Simulation summary

r²SCAN+rVV10 predicts that CuAu-ordered GaAlAs2 (space group P-4m2) has a Wulff-averaged surface energy of 0.93 J/m², a fractional area of the dominant set of symmetry-equivalent faces on the Wulff polyhedron of 62 %, an ECS flatness of 1.01, a particle elongation (Gibbs–Wulff construction) of 1, a degree of sphericity of the equilibrium crystal habit of 0.92 and a nanoparticle formation energy (size 5 nm) of -0.345 eV/atom.